DFT results

According to r2SCAN+rVV10 with HSE06 band edges, rhombohedral TlBiS2(10-14) with a cubic Cu2O(110) overlayer (remark: this method missed its lab check) has a valence offset (film less substrate) of -0.03 eV and a conduction offset (film less substrate) of 1.69 eV.